At the SevenNet-l3i5 (machine-learned potential) level, hexagonal WSi2 (biaxial ε_∥ = +1.6%, (0001) plane) shows a strain energy of 4.361 meV atom⁻¹ and a direction-averaged in-plane stress σ_ip (positive for tension) of 2.956 GPa.
At the DFT (LDA) level, hexagonal CuIn2GeO6 (No. 187) ((11-20)-plane biaxial strain: +3%, cell clamped out of plane) (remark: doubtful) shows an average DOS within approximately ±0.2 eV of the Fermi level of 0.151 states/eV per atom, a spin polarisation of the electronic states near the Fermi level of -6.43 % and a strain energy of 22.13 meV atom⁻¹.
At the DFT (LDA) level, monoclinic Br2Cl3F3 (No. 8) (remark: doubtful: it relaxed to a cell whose proportions differ from the given one's by over 8%) shows a volume of 19 Å³ per atom.
According to DFT-PBEsol, orthorhombic HfSnO4 (No. 65) has a volume of 12 Å³ per atom.